zinc-blende ZnSe (F-43m), Al on Zn's site, charge +1, atom: Se with 1 Al at 2.41 Å and 3 Zn at 2.51 Å, 2.4 Å from the defect by HSE06 ΔSCF on r²SCAN geometries (remark: such values missed their lab check, which had only other elements) → Se 3d binding energy shift with respect to the pristine bulk 0.71 eV